Calculated properties

At the r2SCAN level, Ti2GeC MAX phase in P63/mmc (r2SCAN structure) shows a ballistic conductance per area (across the (0001) plane) of 0.481 ×10¹⁵ S/m², a ballistic conductance per area (across the (10-10) plane) of 0.609 ×10¹⁵ S/m², a ballistic conductance per area (across the (11-20) plane) of 0.613 ×10¹⁵ S/m² and a ballistic conductance per area (across the (10-11) plane) of 0.619 ×10¹⁵ S/m².
According to RPBE//rev-vdW-DF2, the reaction RhH(PF3)4* → RhH(PF3)3* + PF3* on Si-terminated MnP-type RhSi(011) (axes b < a < c) precovered with 5.1 I per nm² (cell cross-section 1.58 nm^2) (remark: the layer rearranges into a higher form than its reference, and a lower one may exist; the search may have missed a lower arrangement of the layer; the clean surface was searched harder than the layer; it binds differently on the clean surface) has an energy of the transition state less that on the clean surface, both relative to the gas of 1.29 eV.
At the harmonic transition-state theory on RPBE//rev-vdW-DF2 level, the reaction Ti(N(CH3)2)2Cl2* → Ti(N(CH3)2)Cl2* + N(CH3)2* on Si-terminated C54-TiSi2(111) (remark: the reactant is unbound in this method, so this means little) shows a log10 of the forward rate constant in s⁻¹ (200 °C) of 11.2, a log10 of the forward rate constant in s⁻¹ (300 °C) of 11.6 and a log10 of the forward rate constant in s⁻¹ (400 °C) of 11.9.
At the PBEsol level, silver interstitial migration in A-La<sub>2</sub>O<sub>3</sub> (path: the lowest for long-range travel within one plane, charge +1) (remark: not checked against measurements) shows a lowest principal value of the saddle's elastic dipole less the ground state's orientation average (positive if it expands the crystal) of 4.1 eV, a middle principal value of the saddle's elastic dipole less the ground state's orientation average (positive if it expands the crystal) of 4.2 eV and a highest principal value of the saddle's elastic dipole less the ground state's orientation average (positive if it expands the crystal) of 19.4 eV.
At the PBEsol on HSE06 geometries level, Al on In's site in bixbyite In2O3 in Ia-3 (charge +1, spin 1/2, on the In site with 6 O at a mean 2.19 Å, about C2 symmetry, nucleus: In with 6 O at 2.12 to 2.34 Å, 2.34 Å from the atom with the most spin, mean of 2 alike) shows a quadrupole coupling eQVzz/h of ¹¹⁵In of 204 MHz and a net spin on the atom (in its Voronoi cell) of -0.003 electrons.
According to PBEsol ΔSCF on r2SCAN+rVV10 geometries, a Si atom (in C3H9Si; bonded to 3 C, and to O of the surface) of the adsorbed product of the step O-H* + SiMe3(NMe2) → O-SiMe3* + HNMe2 on bixbyite-phase Y<sub>2</sub>O<sub>3</sub>(111) after hydroxylation, with 3.1 OH/nm² in bridging positions (adsorbed at an areal density of 0.52/nm²) (remark: its lab check passed, but had no case like this; the product may have lower forms) has a core-level Si 2p3/2 binding energy (from the vacuum level of the adsorbate-free surface, calibrated to one measured line) of 104.86 eV.
At the r2SCAN+rVV10//rev-vdW-DF2 level, *CH<sub>2</sub>NH → *CH<sub>2</sub>N + *H over Cu(111) (remark: the same calculation in rev-vdW-DF2 missed its lab check) shows an activation barrier from the adsorbed reactant of 1.28 eV and an energy of the transition state relative to the gas-phase reactant of 0.35 eV.
According to harmonic transition-state theory on optB88-vdW//rev-vdW-DF2, the reaction SiC* → C* + Si* on Al-terminated Al<sub>3</sub>Ta(110) (remark: the same calculation in rev-vdW-DF2 missed its lab check on barriers) has a log10 of the forward rate constant in s⁻¹ (200 °C) of -1.2, a log10 of the forward rate constant in s⁻¹ (300 °C) of 1.2, a log10 of the forward rate constant in s⁻¹ (400 °C) of 2.9 and a log10 of the backward rate constant in s⁻¹ (300 °C, per site at unit coverages) of 12.3.